Calculated properties

Within r2SCAN+rVV10, the reaction C6H6N* + H2O → aniline + OH* at a full inhibitor layer of aniline (bound by aniline → C6H6N* + ½ H2; 5.4 per nm²) on bare Cu(111) (1.48 nm² cell) (remark: the reference surface relaxed to a lower form) is found to have a Bader charge of the reacting N atom at the transition state of -1.21 e, a Bader charge of the reacting O atom at the transition state of -1.21 e and a Bader charge of the reacting H atom at the transition state of 0.58 e.